DFT results

When orthorhombic ordered PbHf$_{0.5}$Ti$_{0.5}$O$_3$ (Pmm2) is calculated with MACE-MPA-0 (machine-learned potential), the wavenumber of the lowest-lying optical phonon at the Brillouin zone centre (negative if imaginary) is -48.21 cm-1.
We ran PET-OMat-S+D3(BJ) (machine-learned potential) on Ga4SeS3 (P3m1) and found that its volume is 22.2 Å3/atom.